First-principles data

r²SCAN predicts that B12Ta3W2 [P6/mmm, no. 191] has a net spin moment of 0.00 Bohr magnetons per atom.

HSE06 gives GaLiO3Zn [C222, no. 21] a net spin moment of 0.00 Bohr magnetons per atom.

r2SCAN+rVV10 gives Ba2O6SbSn [R3m, no. 160] a net spin moment of 0.00 Bohr magnetons per atom.

r²SCAN predicts that Hf12Li3MgN16 [Immm, no. 71] has a net spin moment of 0.00 Bohr magnetons per atom.